First-principles data

At the HSE06 with spin–orbit coupling level, electrons in the conduction band of lead zirconium oxide PbZr₃O₈ [I4̄2m, tetragonal] shows an absolute Seebeck coefficient S(T = 300 K) at doping level N = 1e+18 cm⁻³ of -475 μV/K, an absolute Seebeck coefficient S(T = 300 K) at doping level N = 1e+19 cm⁻³ of -280 μV/K, an absolute Seebeck coefficient S(T = 300 K) at doping level N = 1e+20 cm⁻³ of -113 μV/K and an absolute Seebeck coefficient S(T = 300 K) at doping level N = 1e+21 cm⁻³ of -33 μV/K.
According to HSE06 with spin–orbit coupling, electrons in MgZnSi2As4 [I-4] has a largest ratio of power factor to scattering time at 300 K of 14 ×10¹⁰ W/(m K² s), a largest ratio of power factor to scattering time at 600 K of 43 ×10¹⁰ W/(m K² s) and a largest ratio of power factor to scattering time at 900 K of 81 ×10¹⁰ W/(m K² s).
At the r²SCAN level, the bismuth aluminum ruthenium oxide BiAlRuO₆ [P4₂nm, tetragonal] shows a max. phonon frequency of 752 cm-1, an average phonon frequency of 391 cm-1, a Debye temperature from the mean phonon frequency of 750 K, a maximum phonon gap of 29 cm-1, a phonon zero-point energy E_ZP of 72.7 meV atom⁻¹ and a specific heat capacity at constant volume c_V (T = 298 K) of 0.380 J/g·K.
At the HSE06 with spin–orbit coupling level, the yttrium copper indium sulfide Y₂CuInS₄ [Cmcm, orthorhombic] shows a conductivity-to-relaxation-time ratio (undoped, a direction, 900 K) of 0.0025 ×10¹⁸ per Ω m s, a b-axis electrical conductivity per relaxation time σ/τ of the undoped material at 900 K of 0.0012 ×10¹⁸ per Ω m s and a σ_cc/τ at zero doping and T = 900 K of 0.00032 ×10¹⁸ per Ω m s.